Calculated properties

Ge5Si11 (Pm), under biaxial strain of -0.5% in the (001) plane by PBE0@PBE → calculated energy band gap 1.58 eV
Sn4S7Se (P3m1) by PBE0@PBE → calculated energy band gap 2.04 eV